Calculated properties

RPBE gives the Ru-doped Σ5 (001) twist grain boundary of fcc Ir (1.35 solutes per nm² of boundary) (remark: the same calculation in r2SCAN missed its lab check) a segregation energy from its most stable site in bulk Ir (negative if bound) (most stable site) of -0.04 eV.